Calculated properties

## ordered BaAg₂Sb₀.₅As₁.₅ (P4̄m2), neutral barium vacancy defect (VBa), 30-atom cell, μi = μi(pure element)
r2SCAN+D3(BJ)-ATM results
remark: doubtful: it includes the strain energy of another functional's geometry
defect formation energy: 4.70 eV

## La₂NiZnO₆ (C2/m), neutral lanthanum vacancy defect (VLa), calculated in a cell of 40 atoms
MS-PBEl results
calculated gap between filled and empty levels: 0.000 eV

## ScPt₅Si (P4/mmm), neutral platinum-on-silicon antisite (PtSi), 28-atom cell, μi = μi(pure element)
r²SCAN results
defect formation energy: 4.10 eV

## Cu₂Si (P6̄2m)
r²SCAN results
lattice constant a: 6.901 Å
lattice constant c: 2.625 Å